DFT results

monoclinic Ba3Sr3SnPb2Ge3 [C2, monoclinic] by TM (remark: doubtful: it includes the strain energy of another functional's geometry) → excess enthalpy over a mechanical mixture of Amm2 BaSrSnGe and Amm2 BaSrPbGe 0.541 meV per atom